First-principles data

compound & symmetry & system & functional & remark & result \\
\hline
MgPtPd$_{4}$ & Cmmm & (010)-oriented surface, d$_{slab}$ = 17.4 Å & SOGGA & - & electronic density of states near the Fermi level (within about 0.2 eV) 1.119 states/eV per atom \\
Re₂SSeTe₂ & - & Po on the S site in a sheet, 1 out of 6 & GGA-PBEsol & doubtful: the cell isn't fully relaxed & energy of substitution 1.52 eV \\
Sr$_{2}$Ag$_{3}$Zn$_{4}$Sn & C222 & Ga at the Zn position (site 1 of 3), 1 of 12 replaced & HISS & - & electronic density of states near the Fermi level (within about 0.4 eV) 0.368 states/eV per atom \\
Mg$_{4}$YCu$_{2}$ & R$\bar{3}$m & neutral Y vacancy, pure-element reservoirs, 28-atom supercell & r²SCAN & doubtful & formation energy E$_{f}$ 1.85 eV \\